First-principles data

r2SCAN meta-GGA predicts that a (1 1 0)-oriented surface of tetragonal copper chromite in #141 has a γ$_{surf}$ of 1.48 J m⁻².

r2SCAN meta-GGA gives a (1 1 0)-oriented surface of awaruite (FeNi$_3$) a γ$_{surf}$ of 2.64 J m⁻².

r2SCAN meta-GGA predicts that the (102) surface of Zn2Fe2OTe3 in P-4m2 (remark: perhaps lowered by a distortion) has a γ$_{surf}$ of 0.30 J m⁻².

r²SCAN+rVV10 gives the (010) surface of TlSeS in C2/c a γ$_{surf}$ of 0.23 J m⁻².

r2SCAN meta-GGA gives a (1 1 -1)-oriented surface of monoclinic Ag$_4$CdGe$_2$S$_7$ in #9 a γ$_{surf}$ of 0.29 J m⁻².

r2SCAN meta-GGA predicts that a (1 1 -1)-oriented surface of monoclinic Na$_2$Bi$_4$O$_7$ in #15 has a γ$_{surf}$ of 0.33 J m⁻².

r2SCAN meta-GGA predicts that a (1 1 1)-oriented surface of L12 Fe$_3$Ga has a γ$_{surf}$ of 1.99 J m⁻².

r2SCAN meta-GGA predicts that the (110) surface of D022 TaAl3 in I4/mmm has a γ$_{surf}$ of 2.02 J m⁻².